{"compound": "gas-phase dissociative electron attachment e⁻ + LaH(NHMe)2 → La(NHMe)2 + H⁻", "method": "B2GP-PLYP-D3(BJ)//ωB97X-D3(BJ)", "remark": "not checked against measurements", "thermochemical threshold at 0 K [eV]": 2.28}
{"compound": "aqueous [ZrF3(H2O)5]⁺ ion", "system": "distorted square antiprismatic, singlet", "method": "B3LYP-D4/C-PCM with no outer waters", "highest harmonic frequency [cm-1]": 3829}
{"compound": "bimolecular gas-phase abstraction step H + SiH3N(CH3)2 → SiH3N(CH2)(CH3) + H2", "method": "transition-state theory with Eckart tunneling on PBE0-D3(BJ)//ωB97X-D3(BJ)", "common logarithm of the high-pressure limiting rate coefficient in cm³ molecule⁻¹ s⁻¹ at 100 °C": -11.0, "common logarithm of the high-pressure limiting rate coefficient in cm³ molecule⁻¹ s⁻¹ at 200 °C": -10.9, "common logarithm of the high-pressure limiting rate coefficient in cm³ molecule⁻¹ s⁻¹ at 300 °C": -10.8, "common logarithm of the high-pressure limiting rate coefficient in cm³ molecule⁻¹ s⁻¹ at 400 °C": -10.7}
{"compound": "adsorbed CH3CH2CH2 on Al/Ni-terminated NiAl(110)", "method": "optB88-vdW//rev-vdW-DF2", "remark": "the same calculation in rev-vdW-DF2 missed its lab check", "E_f (vs. CH4(g), H2(g)) [eV]": 2.03}